Simulation summary

Calculations on monoclinic Hf3SnO8 [P2, #3] with r²SCANh yield an ion-clamped dielectric constant of 4.13, a minimum optical phonon frequency at q = 0 of 111 cm⁻¹ and a top of the phonon spectrum at Γ with the LO–TO correction applied of 785 cm⁻¹.